Simulation summary

Within r2SCAN+rVV10, Pb1 Te2 [Pa-3] is found to have a mean electron effective mass of 0.48 m_e. C10H14MnO12 [C2/c] was studied in r2SCAN+U+rVV10, where its mean electron effective mass equals 8.50 m_e. Within r2SCAN, As1 Cu1 O6 Sb1 [C2/c] is found to have a mean electron effective mass of 4.90 m_e. F7 Ge1 Y1 [P2_1] was studied in r2SCAN, where its mean electron effective mass equals 0.84 m_e.